First-principles data

a-SiN₁.₃₃₃, Fe(Si) center, mean over sites by HSE06 (remark: this method missed its lab check in oxides; a learned potential made the glass; only 2 of 6 sites gave a value) => ε_vert(+1→0) − E_VBM 1.53 eV, vertical transition level (+1 → 0), depth below the conduction band minimum 2.76 eV, ε_vert(-3→-2) − E_VBM 2.94 eV, vertical transition level (-3 → -2), depth below the conduction band minimum 1.21 eV
a-Ga–In–Zn–O (22.5 at.% Ga, 10.8 at.% In, 8.3 at.% Zn and 58.3 at.% O) by r²SCAN+rVV10 (remark: a learned potential made the glass) => minimum thermal conductivity κ_min at 300 K from the Cahill model 0.98 W/(m·K), glass-limit thermal conductivity from Cahill's formula for T ≫ Θ_D 1.1 W/(m·K), longitudinal speed of sound 5.29 km s⁻¹, shear sound velocity 2.72 km s⁻¹
a-GeTeS (atomic ratio Ge:Te:S = 19:43:38) by r²SCAN+rVV10 (remark: a learned potential made the glass; the alloy has partly unmixed) => Born effective charge averaged over Ge atoms 2.74 e, Born effective charge averaged over S atoms -1.61 e, Born effective charge averaged over Te atoms 0.21 e
a-GeTe (atomic ratio Ge:Te = 49:51) by r²SCAN+rVV10 (remark: a learned potential made the glass; this method failed its lab check; its conductivities tend to be low) => thermal conductivity at 100 K from Allen-Feldman theory 0.164 W/(m·K), thermal conductivity at 150 K from Allen-Feldman theory 0.172 W/(m·K), thermal conductivity at 200 K from Allen-Feldman theory 0.175 W/(m·K), thermal conductivity at 250 K from Allen-Feldman theory 0.176 W/(m·K), thermal conductivity at 400 K from Allen-Feldman theory 0.178 W/(m·K), thermal conductivity at 500 K from Allen-Feldman theory 0.178 W/(m·K)
amorphous P10Se90 by r2SCAN (remark: a learned potential made the glass) => DC dielectric constant 9.948
a-GeAsTeS (atomic ratio Ge:As:Te:S = 24:30:26:20) by r²SCAN+rVV10 (remark: a learned potential made the glass; its conductivities tend to be high) => minimum thermal conductivity κ_min at 300 K from the Cahill model 0.31 W/(m·K), glass-limit thermal conductivity from Cahill's formula for T ≫ Θ_D 0.31 W/(m·K), longitudinal speed of sound 2.53 km s⁻¹, shear sound velocity 1.38 km s⁻¹
a-GeSbSe (atomic ratio Ge:Sb:Se = 5:39:56) by r²SCAN+rVV10 (remark: a learned potential made the glass) => phonon heat capacity C_v(500 K) in the harmonic approximation 0.258 J/(g K), phonon heat capacity C_v(600 K) in the harmonic approximation 0.259 J/(g K)
a-Si–Al–Y–O (13.4 at.% Si, 13.1 at.% Al, 10.8 at.% Y and 62.7 at.% O) by r²SCAN+rVV10 (remark: a learned potential made the glass) => density ρ 3.54 g/cm³